Calculated properties

According to r²SCAN, Mg4SnBi (space group C2/c) has a nearest neighbours (Mg–Sn) of 2.87 Å and a nearest neighbours (Mg–Bi) of 2.99 Å.

According to r²SCAN, Sr2Pt7GaP3 (space group I-4m2) has a nearest neighbours (Pt–P) of 2.35 Å, a nearest neighbours (Pt–Ga) of 2.79 Å, a nearest neighbours (Pt–Pt) of 2.79 Å and a nearest neighbours (Sr–P) of 3.08 Å.

At the r²SCAN level, ζ-V4C3 shows a nearest neighbours (V–C) of 1.99 Å.

At the r2SCAN+rVV10 level, LaFe (space group Fmmm) shows a nearest neighbours (Fe–Fe) of 2.33 Å and a nearest neighbours (La–Fe) of 2.97 Å.